{"formula": "Lu", "sg": "P63/mmc", "case": "+2% uniaxial strain along [0001], other dimensions held", "xc": "PET-OMAD-S (machine-learned potential)", "strain energy per atom [meV/atom]": 3.238, "σ_uniaxial (tensile > 0) [GPa]": 1.887}
{"formula": "Nb-W-Mo compound NbWMo2", "sg": "Fm-3m", "xc": "PBE", "DOS near E_F (about ±0.2 eV) [states/eV per atom]": 0.496}
{"formula": "fluorite-type PtAl2", "case": "at a pressure of 4.5 GPa", "xc": "PET-OMat-S (machine-learned potential)", "remark": "without LO-TO splitting", "maximum zone-center phonon frequency (no LO-TO splitting) [1/cm]": 291}
{"formula": "BN", "sg": "F-43m", "case": "-3% strain along [110], no Poisson relaxation", "xc": "GW (G0W0 from PBE)", "calculated energy band gap [eV]": 5.85, "measured": "unstrained BN (cubic, F-43m): band gap = 6.1 eV"}